Crystal  Case  Method  Remark  Result
interstitial H near the interface of Al2O3 on As-terminated GaAs(001)  1.0 Å into the GaAs from interface 2, the lower As-terminated (001) face of GaAs against Al2O3, bonded to 1 As at charge +1, bonded to 1 As at charge -1, Fermi level at the VBM of GaAs, against H2 molecules  HSE06  one site in one model; not checked against measurements  formation energy (charge +1) -0.93 eV; formation energy (charge 0) 0.52 eV; formation energy (charge -1) 1.07 eV
HCO* on PF3-precovered Ru(0001), 2.9 PF3 nm⁻²  A = 1.02 nm²  optB88-vdW//rev-vdW-DF2  the same calculation in rev-vdW-DF2 missed its lab check on clean surfaces  formation energy (against CH4(g), H2O(g) and H2(g)) 1.11 eV
interstitial H near the interface of SiO2 on Si(111)  0.8 Å into the amorphous SiO2 from interface 2, bonded to 1 O at charge +1, bonded to 1 Si at charge -1, Fermi level at the VBM of Si, against H2 molecules  HISS  one site in one model; its rebonding leaves an atom further out short of a bond; not checked against measurements  formation energy (charge 0) 1.38 eV
cyclic C(CH2C)CHCHCHCH adsorbed on the Ir(100) surface  -  r2SCAN+rVV10//rev-vdW-DF2  the same calculation in rev-vdW-DF2 missed its lab check  formation energy (against CH4(g) and H2(g)) 5.28 eV
AlHCp adsorbed on Al-terminated Ni2Al3(10-11)  -  r2SCAN+rVV10//rev-vdW-DF2  the same calculation in rev-vdW-DF2 missed its lab check  formation energy (against Al(s), CH4(g) and H2(g)) 5.33 eV
zinc on the hafnium site near the interface of a-HfO2 on a-InGa3Zn2O8  1.7 Å inside a-HfO2 from interface #1, 6 oxygen neighbours, Fermi level at the amorphous InGa3Zn2O8 VBM, relative to bulk hcp Zn and hcp Hf  HSE06  one site in one model; not converged with the cell's size; a hybrid's energy for a metal is a doubtful reference; not checked against measurements  formation energy (charge -1) 11.08 eV; formation energy (charge -2) 12.73 eV
F-doped amorphous In-Ga-O (one F_O, In:Ga = 3:1)  mean over 4 sites with 3 In around the defect's anion, Fermi level at the conduction band minimum, against ½F2 and ½O2  HSE06  a learned potential made the glass; not checked against measurements; some sites trap no further electrons  formation energy (charge +1) -1.39 eV
lanthanum on the aluminum site near the interface of a-Al2O3 on a-InGa3Zn2O8  0.4 Å into the amorphous InGa3Zn2O8 from interface 1, at a site bonded to 5 O, Fermi level at the VBM of amorphous InGa3Zn2O8, against double hcp La and fcc Al  r²SCAN  one site in one model; not converged with the cell's size; not checked against measurements  formation energy (charge 0) 1.36 eV
HfHCpCl adsorbed on Hf/N-terminated HfN(100)  -  r2SCAN+rVV10//rev-vdW-DF2  the same calculation in rev-vdW-DF2 missed its lab check  formation energy (against Hf(s), CH4(g), HCl(g) and H2(g)) 1.09 eV
SiH2I adsorbed on Si-terminated C54-TiSi2(111) precovered with 1.7 C6H6 per nm²  1.82 nm² cell  RPBE//rev-vdW-DF2  the same calculation in rev-vdW-DF2 missed its lab check on clean surfaces  formation energy (against SiH4(g), HI(g) and H2(g)) -0.84 eV
tin on the gallium site near the interface of a-Al2O3 on a-InGaZnO4  2.5 Å into the amorphous InGaZnO4 from interface 2, at a site bonded to 4 O, Fermi level at the VBM of amorphous InGaZnO4, against grey Sn and α-Ga  HISS  one site in one model; not converged with the cell's size; a hybrid's energy for a metal is a doubtful reference; not checked against measurements  formation energy (charge +1) -1.10 eV
extra F atom at an interstitial site near the amorphous SiO2/amorphous InGaZnO4 interface  1.7 Å into the amorphous InGaZnO4 from interface 2, bonded to 1 Ga + 1 Zn at charge +1, bonded to 1 In + 1 Zn at charge -1, Fermi level at the VBM of amorphous InGaZnO4, against F2 molecules  HSE06  one site in one model; its depth differs with its charge; not checked against measurements  formation energy (charge -1) -0.14 eV
Co(CH3N(CH3)CH2CHN(CH3)CH3)Cl2 adsorbed at the Co/Si-terminated (110) face of CoSi2  -  optB88-vdW//rev-vdW-DF2  the same calculation in rev-vdW-DF2 missed its lab check; some starts fell apart, so it may be short-lived  formation energy (against Co(s), CH4(g), NH3(g), HCl(g) and H2(g)) 2.74 eV
Ni(tmeda)Cl adsorbed on Al-terminated NiAl(100)  tmeda: tetramethylethylenediamine  RPBE//rev-vdW-DF2  the same calculation in rev-vdW-DF2 missed its lab check  formation energy (against Ni(s), CH4(g), NH3(g), HCl(g) and H2(g)) 4.80 eV
adsorbed CF on Rh(100)  -  optB88-vdW//rev-vdW-DF2  the same calculation in rev-vdW-DF2 missed its lab check  formation energy (against CH4(g), HF(g) and H2(g)) 0.96 eV
atomic N adsorbed on Mo(110) precovered with 2.3 acac per nm²  1.75 nm² cell, acac: acetylacetonate  r2SCAN+rVV10//rev-vdW-DF2  the same calculation in rev-vdW-DF2 missed its lab check on clean surfaces; the layer has a lower arrangement that the search missed  formation energy (against NH3(g) and H2(g)) -0.98 eV